Calculated properties

r2SCAN+rVV10 gives AlGeSbO6 (110) in P42nm a semi-local DFT ionization potential (IP) of 8.31 eV and an electron affinity (semilocal DFT) of 5.49 eV.